DFT results

CHC(ads) → C2(ads) + H(ads) on the Ru(10-11) surface was studied in optB88-vdW//rev-vdW-DF2 (remark: not checked against measurements), where its energy of reaction with all species adsorbed separately equals 0.47 eV.